We ran r2SCAN on Zn (Fmmm) and found that its average DOS within approximately ±0.2 eV of the Fermi level is 0.224 states/eV per atom.
We ran PBE on Cu5Pt3Ni2 (P2/m) (remark: doubtful) and found that its average DOS within approximately ±0.2 eV of the Fermi level is 1.008 states/eV per atom.